formula  space group  method  states at the Fermi level [per eV per atom]
Co17Hf2  R-3m, #166  r²SCAN  0.70
In2PdBa3  C2/c, #15  r²SCAN  0.65